First-principles data

compound, case, functional, remark, core-level Zr 3d5/2 binding-energy shift (relative to the substrate's own line) [eV], initial-state part of the Zr 3d5/2 shift (relative to the substrate's own line) [eV], final-state (screening) part of the Zr 3d5/2 shift (relative to the substrate's own line) [eV]
bare monoclinic ZrO2(-111), "surface Zr atom (bonded to 6 O, and to Si of the adsorbate; 1.1 Å below the adsorbate-free surface's top heavy atom) beside the adsorbed product of the step SiCl3* → SiCl2* + Cl* (earlier: Si2Cl6 dissociates at its bond to SiCl3; SiCl3 = trichlorosilyl), coverage 0.75 per nm²", r2SCAN ΔSCF on r2SCAN+rVV10 geometries, "its lab check passed, but had no case like this; the product may have lower forms; less sure for a transition metal in a compound", -0.46, -0.31, -0.15